A Cl atom (bonded to Ta; Cl-Ta 2.32 Å) of intact adsorbed TaCl5 on clean monoclinic HfO2(-111) slab (coverage 0.76 × 10¹⁴ cm⁻²) was studied in HSE06 ΔSCF on r2SCAN+rVV10 geometries (remark: its lab check passed, but had no case like this), where its Cl 2p3/2 core ionization energy (relative to the vacuum level of the surface with no adsorbate, calibrated using one experimental peak) equals 203.85 eV.